Calculated properties

Within DFT (r2SCAN), the (211) surface of B2 RuGa in Pm-3m is found to have a surface energy of 2.16 J/m2.
Ca5Bi3O in Cmcm was studied in hybrid DFT (HSE06), where its volume equals 28.2 Å³/atom.
Within r²SCAN+U, NiLi4Sb2O8 in P21/c, No. 14 is found to have a computed least direct gap of 2.46 eV.
Within DFT (r2SCAN), RhSbS in P213 is found to have a formation energy of -0.67 eV/atom.
MoW4O12 in P1, No. 1 was studied in r²SCAN+U, where its magnetic moment equals 0.00 μB/atom.
Within DFT (r2SCAN), CuAlTeSe in Cc is found to have a lattice thermal conductivity along a at 300 K by the Boltzmann equation in r2SCAN of 6.75 W/(m K), a lattice thermal conductivity along b at 300 K by the Boltzmann equation in r2SCAN of 6.03 W/(m K), a lattice thermal conductivity along c at 300 K by the Boltzmann equation in r2SCAN of 7.28 W/(m K), a free path beyond which half of the heat is carried at 300 K by the Boltzmann equation in r2SCAN of 156.4 nm, a mean lattice thermal conductivity with one isotope of each element at 300 K by the Boltzmann equation in r2SCAN of 6.82 W/(m K) and a share of the heat-carrying phonons' scattering that is by four-phonon collisions at 300 K by the Boltzmann equation in r2SCAN of 13.1 %.
Within DFT (r2SCAN), Ti5Si2N3 in R-3m, No. 166 is found to have a magnetic moment of 0.00 μB/atom.
CuPdSr in Imma, No. 74 was studied in r²SCAN, with independent particles, where its film's extinction coefficient k at 365 nm equals 2.21 and its film's refractive index n at 365 nm equals 1.65.